| Crystal | Symmetry | System | Method | Result |
|---|---|---|---|---|
| GaInSe2 | - | two-dimensional structure, ε_biax = -1.5% in plane | PBE | energy difference ΔE with respect to the unstrained lattice 3.953 meV/atom; average in-plane stress σ_2D (+ tensile, − compressive) -1.173 N/m |
| trigonal ZrHfS2Se2 | P3m1 | under biaxial strain of -1.2% in the (0001) plane | LDA+SOC | energy difference ΔE with respect to the unstrained lattice 3.026 meV/atom; average in-plane stress (σ_xx + σ_yy)/2 (tensile > 0) -1.820 GPa |